DFT results

[optB88-vdW//rev-vdW-DF2] CH3CH2CH2CH3* dissociation to CH3CH2CH2CH2* + H* over the hexagonal MoSi2(10-11) surface with Si termination (remark: not checked against measurements): reaction energy (each species adsorbed separately) = -0.23 eV
[optB88-vdW//rev-vdW-DF2] H-elimination step cyclo[CCH2CH2CHCHCH2CHCH]* → cyclo[CCCH2CH2CHCHCH2CH]* + H* on an Rh(211) slab (remark: not checked against measurements): reaction energy (each species adsorbed separately) = -0.11 eV
[r2SCAN+rVV10] bare (100) face of TiN, reaction [CH3O]* + Hf(NMe2)4 → NMe2* + [CH3O]Hf(NMe2)3 (Hf(NMe2)4 = tetrakis(dimethylamido)hafnium) at a full inhibitor layer of trimethoxy(propyl)silane (bound by Si(nPr)(OMe)3 → SiC5H13O2* + CH3O*; 1.7 per nm²), A = 1.78 nm² per cell (remark: not checked against measurements; other bonds change too): reaction energy (from the separated reactants to the adsorbed products) = -0.40 eV
[optB88-vdW//r2SCAN+rVV10] bare C54-TiSi2(001), reaction C4H7O* → C3H7* + CO* at a full inhibitor layer of butanal (bound by butanal → C4H7O* + H*; 3.8 per nm²), 1.57 nm² cell (remark: r2SCAN+rVV10 missed its lab check on layers' densities and losses; the products may lie far above their lowest places; the slab has a lower form): reaction energy (to the adsorbed products) = 1.23 eV
[optB88-vdW//r2SCAN+rVV10] Ru(0001) (clean surface), reaction SiH2(NEt2)2 → SiH(NEt2)2* + H* (SiH2(NEt2)2 = bis(diethylamino)silane) at a full inhibitor layer of aniline (bound by aniline → C6H6N* + ½ H2; 1.9 per nm²), less one molecule per cell,, A = 1.57 nm² per cell (remark: not checked against measurements): reaction energy (from the separated reactants to the adsorbed products) = -3.41 eV
[rev-vdW-DF2] CNH* → CN* + H* on Hf/N-terminated HfN(100) (remark: not checked against measurements; the program warned about an electronic state): reaction energy (each species adsorbed separately) = -0.84 eV
[rev-vdW-DF2] reaction between surface-bound Ta(CH3O)2(NH) and one hydrogen adatom to give Ta(CH3O)(NH) and CH3OH, both adsorbed, on the N-terminated (10-11) face of epsilon-phase TaN (remark: this method puts whole depositions too far uphill): reaction energy (each species adsorbed separately) = 1.97 eV
[optB88-vdW//rev-vdW-DF2] reaction BC* → B* + C* on Ni-terminated δ-Ni2Si(100) (axes b < a < c) (remark: not checked against measurements): reaction energy (each species adsorbed separately) = 0.72 eV
[HSE06-D3(BJ)//r2SCAN+rVV10 with a ωB97M-V cluster correction] otherwise Cl-covered Ge(001) with a (2×1) reconstruction, reaction H* + H* → H2(g) (recombinative desorption) at the two atoms of one dimer (Ge-H and Sn-H), A = 2.56 nm² per surface cell (remark: not checked against measurements; the surface rearranged as it relaxed): reaction energy (to the separated products) = 1.11 eV, reaction energy (to the adsorbed products, before desorption) = 0.92 eV, desorption energy of the gaseous product = 0.18 eV
[optB88-vdW//r2SCAN+rVV10] methyl-functionalized amorphous SiO2 (model of SiOCH) with 2.8 Si-CH3/nm² and 1.4 OH/nm², reaction O-H* + Ru(acac)2(CO)2 → O-Ru(acac)(CO)2* + Hacac (Ru(acac)2(CO)2 = bis(acetylacetonato)dicarbonylruthenium), A = 1.45 nm² per cell (remark: not checked against measurements; one patch of a glass that a learned potential made; the slab may have a lower form): reaction energy (from the separated reactants to the adsorbed products) = -1.03 eV, reaction energy (from the separated reactants to the separated products) = 0.91 eV, reaction energy (from the separated reactants to the separated products, with the surface annealed) = 0.61 eV, desorption energy of the gaseous product = 1.94 eV
[rev-vdW-DF2//r2SCAN+rVV10] Cu(111) (clean surface), reaction Si(nPr)Cl3 → SiC3H7Cl2* + Cl* (Si(nPr)Cl3 = trichloro(propyl)silane), A = 0.88 nm² per cell (remark: not checked against measurements): reaction energy (from the separated reactants to the adsorbed products) = -0.98 eV
[r2SCAN+rVV10//rev-vdW-DF2] Al(C2H5)I* → AlI* + C2H5* on Al/Sc-terminated Al3Sc(111) (remark: this method puts whole depositions too far uphill): reaction energy (each species adsorbed separately) = 0.19 eV
[optB88-vdW//rev-vdW-DF2] surface reaction AlH(CH3)2Cl(ads) + Rh(CO)2(ads) → Rh(CH3)(CO)2(ads) + AlH(CH3)Cl(ads) on Al/Rh-terminated RhAl(110) (remark: this method puts whole depositions too far uphill; a bond is so stretched that an adsorbate may be little more than its pieces): reaction energy (each species adsorbed separately) = 0.15 eV
[optB88-vdW//rev-vdW-DF2] the reaction Al(CH3)3F* → Al(CH3)2F* + CH3* on Al-terminated RuAl(100) (remark: this method puts whole depositions too far uphill): reaction energy (each species adsorbed separately) = -0.26 eV
[optB88-vdW//r2SCAN+rVV10] a-HfO2 with an OH site density of 6.7 sites/nm², reaction [C4H10O3P]H* + HfCl4 → [C4H10O3P]HfCl3* + HCl at a full inhibitor layer of butylphosphonic acid (bound by BuPO3H2 + OH* → PC4H10O3* + H2O; 3.3 per nm²), A = 1.19 nm² per cell (remark: not checked against measurements; one patch of a glass that a learned potential made): reaction energy (from the separated reactants to the adsorbed products) = -0.77 eV
[r2SCAN+rVV10//rev-vdW-DF2] surface reaction CCCCC(ads) → CCCC(ads) + C(ads) on Si-terminated MnP-type RhSi(011) (indexed with b < a < c) (remark: not checked against measurements): reaction energy (each species adsorbed separately) = 0.91 eV